Computed values

Calculations on a surface Hf atom (bonded to 6 O, and to F of the adsorbate; 3.1 Å below the adsorbate-free surface's top heavy atom) beside intact adsorbed CF2 on amorphous HfO2 bearing 6.7 OH groups per square nanometer (coverage 0.84 per nm²) with HSE06 ΔSCF on r2SCAN+rVV10 geometries (remark: its lab check passed, but had no case like this; one small patch, and a learned potential made the glass; partly dissociated, with a bond stretched by over 18%; at best metastable, as a reacted form is lower; a bond of the surface opens; less sure for a transition metal in a compound) yield a Hf 4f7/2 chemical shift referenced to the substrate's own Hf 4f7/2 line of 0.47 eV.